Computed values

Zn$_3$CuRb$_4$F$_{12}$ (I4/mmm) by r²SCAN => electron DOS effective mass 19 m_e, CB effective density of states at room temperature 2e+21 per cm³, energy separation to the next conduction band of the same spin 2.52 eV, hole effective mass 5.6 m_e, DOS effective mass m*$_{DOS}$ (holes) 4.5 m_e, hole effective density of states (Nv) at room temperature 2.4e+20 per cm³
MgCaSr (P4/nmm) by r²SCAN => E$_{form}$ 0.01 eV per atom
Pd$_5$ScGe (P4/mmm) by r²SCAN => distance between the nearest palladium and germanium atoms 2.49 Å, distance between the nearest scandium and palladium atoms 2.81 Å
Ba$_2$BiCmO$_6$ (P2$_1$/c) by r²SCAN => energy above the convex hull 0.0 meV atom⁻¹, E$_{coh}$ 5.29 eV per atom, ρ$_{calc}$ 8.31 g/cc, total magnetization 0.00 μB per formula unit, E$_{form}$ (SOC) -2.522 eV per atom
RuCa$_2$SbO$_6$ (P2$_1$/c) by r²SCAN => first-order pressure coefficient of the electronic gap -1.9 meV/GPa, calculated dE_g/d ln V 0.33 eV, calculated logarithmic volume derivative of the minimum direct bandgap 0.28 eV, d ln μ/d ln V of the magnetic moment μ 0.37, bulk modulus B 172 GPa
Zr6NiP2 (P-62m) by r²SCAN => n(Zr 4d) per atom summed over filled states 3.1, occupied Zr 4d band center relative to the Fermi level -1.80 eV, n(Ni 3d) per atom summed over filled states 8.7, occupied Ni 3d band center relative to the Fermi level -2.70 eV, n(P 3p) per atom summed over filled states 3.8, occupied P 3p band center relative to the Fermi level -3.85 eV
Sr2CdNpO6 (P21/c) by HSE => calculated direct band gap 3.80 eV
Cd$_2$HgO$_3$ (R$\bar{3}$m) by r²SCAN => avg. Bader charge (Hg) 0.81 e, avg. Bader charge (Cd) 1.29 e, avg. Bader charge (O) -1.13 e
Cs5NpS6 (C2/m) by HSE => calculated direct band gap 1.87 eV, calculated band gap in the presence of spin-orbit coupling 1.49 eV, calculated smallest direct gap including spin–orbit coupling (SOC) 1.54 eV
AlAgSeS (I2$_1$2$_1$2$_1$) by r²SCAN shifted to the HSE06 gap => RI (long-wavelength limit) 2.35, high-frequency dielectric constant ε$_∞$ 5.52, refractive index n (λ = 589 nm) 2.47, static electronic birefringence 0.060, birefringence at 589 nm 0.062, direct absorption onset at α = 1 μm⁻¹ 2.87 eV
Ga$_8$MnZr$_2$ (P4/mmm) by r²SCAN => ρλ figure of merit along the worst transport axis 21.9 ×10⁻¹⁶ Ω m²
starovaite (V$_3$Cu$_5$KO$_{13}$) by HSE => calculated direct band gap 3.27 eV
TlHgIrF6 (P-31c) by r²SCAN shifted to the HSE06 gap with spin–orbit coupling => ordinary refractive index at 589 nm 2.87, real part of the refractive index for E ∥ c at 589 nm 1.79
SnPdLaGe (Cmcm) by r²SCAN => imaginary dielectric function ε$_2$ (interband only) at 3 eV 13, imaginary dielectric function ε$_2$ (interband only) at 5 eV 8.6
LaFeCo3B (P6/mmm) by r²SCAN => magnetic moment per atom 0.83 Bohr magnetons per atom
MoTa$_4$Hf (C2/m) by r²SCAN => imaginary dielectric function ε$_2$ (interband only) at 3 eV 17, imaginary dielectric function ε$_2$ (interband only) at 5 eV 16
CaRaAs$_2$ (P$\bar{6}$m2) by r²SCAN+rVV10 => reflectance at 450 nm 28 %, reflectance at 550 nm 29 %, reflectance at 633 nm 28 %, reflectance at 650 nm 29 %
IrRu$_5$V$_2$ (Cm) by r²SCAN => density of states at the Fermi level with spin-orbit coupling 0.83 per eV per atom, binding energy per atom relative to free atoms (SOC included) 6.01 eV per atom
Bi$_2$SnCa$_2$ (P6$_3$/mmc) by r²SCAN+rVV10 => bulk modulus B$_0$ 38 GPa
CuErBaTe$_2$Se (Cmcm) by r²SCAN+rVV10 shifted to the HSE06 gap => refractive index n$_a$ at 589 nm 3.13, refractive index n$_b$ at 589 nm 3.21, real part of the refractive index for E ∥ c at 589 nm 3.06
CrBa$_2$N$_3$ (Cmce) by r²SCAN => distance between the nearest chromium and nitrogen atoms 1.74 Å, distance between the nearest barium and nitrogen atoms 2.79 Å
FeNaCs$_2$H$_6$ (P$\bar{3}$m1) by HSE => calculated band-gap energy 3.32 eV
Al$_3$CuY (I4mm) by r²SCAN => zz component of the Y electric-field-gradient tensor in its principal axis system 4.19 ×10²¹ V/m², η of the EFG at Y 0.00, zz component of the Cu electric-field-gradient tensor in its principal axis system 0.62 ×10²¹ V/m², η of the EFG at Cu 0.00, absolute value of eQV_zz/h at the copper nucleus 3.29 MHz, highest-frequency Cu NQR line 1.65 MHz
ZnCu$_2$Zr$_3$ (P4/mmm) by r²SCAN => E$_{form}$ -0.17 eV per atom